HSE06 on r2SCAN geometries (VASP) run on GaAs [F-43m], oxygen on an arsenic site at a coherent twin boundary (CTB) on (111), rotation-type twin, net charge +1, vs. the equivalent bulk site on whichever side of the polar fault is lower in energy (remark: not checked against measurements; uncertain by about 0.005 eV from the potential step across the fault) finished: site energy ΔE in a hexagonal (h) stacking environment, 1.2 Å from the centre of the planar defect towards the cation-terminated face = -0.056 eV, relative defect energy ΔE at a cubic (k) site 2.1 Å from the fault mid-plane towards the anion-polar face = 0.011 eV
PBEsol on rescaled r2SCAN geometries (VASP) run on Au [Fm-3m], copper on a gold site at a coherent twin boundary (CTB) on (111), vs. its position in the bulk host (remark: not checked against measurements) finished: relative energy of the site with local hexagonal stacking at a distance of 0.0 Å from the middle of the fault = 0.017 eV, E_seg (cubic stacking, 2.4 Å from the fault midplane) = 0.011 eV
PBEsol on rescaled r2SCAN geometries (VASP) run on CdSe [P63mc], N on Se's site at the I2 stacking fault on (0001), charge -1, relative to its site in the bulk on the polar fault's lower-energy side (remark: not checked against measurements; uncertain by about 0.01 eV from the potential step across the fault) finished: relative defect energy ΔE at a cubic (k) site 0.4 Å from the fault mid-plane towards the anion-polar face = 0.025 eV, E_site at d = 3.1 Å from the fault center (cation-face side, cubic layer) = 0.009 eV
DFT (PBEsol) run on Rh [Fm-3m], silver as a solute on the (111) face, unreconstructed vicinal (332) surface, close-packed B-type steps (triangular microfacet), terrace width 12.3 Å, one Ag per 8.0 Å of step length, relative to Ag substituting for a surface Rh atom at the terrace center (remark: not checked against measurements) finished: site energy of the solute embedded in the step edge in place of one rhodium atom = -0.38 eV, relative energy of the solute on a first-layer Rh lattice site at the base of the step = 0.76 eV, energy of the adatom site at the step, with the extra Rh atom at its bulk chemical potential = -0.31 eV, relative energy of the adatom-on-terrace configuration (additional Rh atom taken at the bulk energy per atom) = 0.27 eV
r2SCAN (VASP) run on AlN [F-43m], interstitial Na at the intrinsic stacking fault on (111), charge +1, relative to its lowest site in the bulk on the polar fault's lower-energy side (remark: not checked against measurements; uncertain by about 0.02 eV from the potential step across the fault) finished: defect site energy at a distance of 1.2 Å from the central plane of the fault in the cation-face direction (coordination: 6 N, 3 Al) = -1.035 eV, E_site (1.4 Å from the fault midplane toward the anion face, neighbors: 6 N + 3 Al) = -0.788 eV, defect site energy at a distance of 3.5 Å from the central plane of the fault in the cation-face direction (coordination: 4 Al, 6 N) = 0.036 eV, defect site energy at a distance of 3.5 Å from the central plane of the fault in the anion-face direction (coordination: 4 N) = 0.605 eV, relative energy of the site coordinated by 4 N, 4.1 Å from the fault centre towards the cation-terminated face = 0.117 eV, E_site (4.1 Å from the fault midplane toward the anion face, neighbors: 4 Al + 6 N) = 0.520 eV
HSE06 on r2SCAN geometries (VASP) run on AlSb [F-43m], C_Sb at the ISF on the (111) plane, net charge -1, measured from its energy in the bulk on whichever side of the polar fault is lower in energy (remark: not checked against measurements; uncertain by about 0.005 eV from the potential step across the fault) finished: E_site (hexagonal stacking, 0.5 Å from the fault midplane toward the anion face) = 0.032 eV, site energy ΔE in a hexagonal (h) stacking environment, 3.1 Å from the centre of the planar defect towards the cation-terminated face = 0.030 eV, relative defect energy ΔE at a cubic (k) site 4.0 Å from the fault mid-plane towards the anion-polar face = 0.010 eV
PBEsol on rescaled r2SCAN geometries (VASP) run on ScAl3 [Pm-3m], substitutional Mo on the Sc sublattice at an anti-phase boundary on (111), shift vector (1/2)[1-10], taking its bulk site as zero (remark: not checked against measurements; the reference site may not be converged) finished: relative energy of the site adjacent to 11 Al and 1 Sc atoms at a distance of 1.2 Å from the middle of the fault = -0.762 eV, site energy ΔE for 12-fold Al coordination, 3.5 Å from the central plane of the planar defect = -0.173 eV
r2SCAN (VASP) run on SiC [F-43m], interstitial Cu atom at an intrinsic stacking fault (ISF) on (111), charge state +1, relative to its most stable bulk site on the lower-energy side of the polar fault (remark: not checked against measurements; uncertain by about 0.01 eV from the potential step across the fault) finished: defect site energy at a distance of 0.9 Å from the central plane of the fault in the anion-face direction (coordination: 3 C) = 0.505 eV, relative energy of the site coordinated by 3 C, 1.6 Å from the fault centre towards the cation-terminated face = 0.384 eV, defect site energy at a distance of 3.5 Å from the central plane of the fault in the anion-face direction (coordination: 4 C) = 0.240 eV, defect site energy at a distance of 3.5 Å from the central plane of the fault in the cation-face direction (coordination: 4 Si, 6 C) = 1.667 eV, E_site (4.1 Å from the fault midplane toward the anion face, neighbors: 4 Si + 6 C) = 1.850 eV, relative energy of the site coordinated by 4 C, 4.1 Å from the fault centre towards the cation-terminated face = 0.018 eV